Formula; System; Method; Remark; Result
reduced-density amorphous InGaZnO4 (ρ = 5.53 g cm⁻³); "O atom (bonded to 2 In and 1 Ga; 2.69 Å from the defect) at an O vacancy holding one H (charge +1; as H on metal; the missing O was bonded to 1 In, 1 Ga and 2 Zn; nearest metals Ga at 1.9 Å, Zn at 2.0 Å, In at 2.3 Å, Zn at 2.6 Å and Ga at 3.5 Å)"; LAK on r²SCAN geometries; "such values missed their lab check; a learned potential made the glass"; quadrupole coupling C_Q of ¹⁷O 4.26 MHz
amorphous In-Ga-Zn oxide (In:Ga:Zn = 3:1:2); O atom (bonded to 2 In and 2 Zn at 1.92 to 2.18 Å), defect-free, quenched sample 5; r²SCAN with semicore states; "such values missed their lab check; a learned potential made the glass"; quadrupole coupling C_Q of ¹⁷O -0.65 MHz
amorphous In-Ga-Zn-O (In:Ga:Zn = 5:1:6); "O atom (bonded to 1 In, 1 Ga and 1 Zn; 2.83 Å from the defect) at interstitial H (charge -1; as H on metal; nearest metals Zn at 1.7 Å, In at 2.0 Å, In at 2.8 Å, In at 3.0 Å and Zn at 3.1 Å)"; LAK on r²SCAN geometries; "such values missed their lab check; a learned potential made the glass; usually not the lowest form at this charge"; quadrupole coupling C_Q of ¹⁷O -3.30 MHz
amorphous In-Ga-Zn oxide (In:Ga:Zn = 4:2:3); "O atom (bonded to 1 In, 1 Ga and 2 Zn; 2.99 Å from the defect) at interstitial H (charge +1; as a hydroxyl; nearest metals Zn at 2.5 Å, Zn at 2.5 Å, In at 2.5 Å, Ga at 2.8 Å and Ga at 2.8 Å)"; LAK on r²SCAN geometries; "such values missed their lab check; a learned potential made the glass"; quadrupole coupling C_Q of ¹⁷O -0.24 MHz
amorphous In2O3; "O atom (neighbours In at 2.08 Å (which has 4 O), In at 2.19 Å (4 O), In at 2.24 Å (5 O), In at 2.29 Å (7 O); 2.55 Å from the defect) at an O vacancy (charge 0; the missing O was bonded to 3 In; nearest metals In at 1.8 Å, In at 1.8 Å, In at 2.5 Å, In at 3.4 Å and In at 3.7 Å)"; HSE06 on r²SCAN geometries; "such values missed their lab check; a learned potential made the glass"; "quadrupole coupling C_Q of ¹⁷O -3.56 MHz; field-gradient asymmetry η 0.50"
amorphous In-Ga-Zn-O (In:Ga:Zn = 1:1:4); "O atom (bonded to 2 In and 1 Zn; 3.16 Å from the defect) at an O vacancy (charge 0; the missing O was bonded to 4 Zn; nearest metals Zn at 1.7 Å, Zn at 1.8 Å, Zn at 2.0 Å, Zn at 2.1 Å and Zn at 2.8 Å)"; r²SCAN; "such values missed their lab check; a learned potential made the glass"; "quadrupole coupling C_Q of ¹⁷O 3.43 MHz; field-gradient asymmetry η 0.35"
amorphous In-Ga-Zn oxide (In:Ga:Zn = 1:3:2); O atom (bonded to 1 In, 1 Ga and 1 Zn at 1.86 to 2.03 Å), defect-free, quenched sample 1; LAK on r²SCAN geometries; "such values missed their lab check; a learned potential made the glass"; quadrupole coupling C_Q of ¹⁷O 5.45 MHz
amorphous In-Ga-Zn-O (In:Ga:Zn = 1:1:2); "O atom (bonded to 2 In and 1 Ga; 3.54 Å from the defect) at interstitial H (charge -1; as a hydroxyl; nearest metals Ga at 2.4 Å, In at 2.7 Å, In at 2.8 Å, Zn at 3.0 Å and In at 3.0 Å)"; HSE06 on r²SCAN geometries; "such values missed their lab check; a learned potential made the glass; it may ionize in a larger cell; metals trap two of the electrons, and in HSE06 such forms are almost never as stable as charge +1; includes a lasting rearrangement of the glass"; quadrupole coupling C_Q of ¹⁷O 4.07 MHz
amorphous In-Ga-O with In:Ga = 1:2; O atom (bonded to 2 In and 1 Ga at 1.87 to 2.16 Å), no defects, quench #1; LAK on r²SCAN geometries; "such values missed their lab check; a learned potential made the glass"; quadrupole coupling C_Q of ¹⁷O 5.25 MHz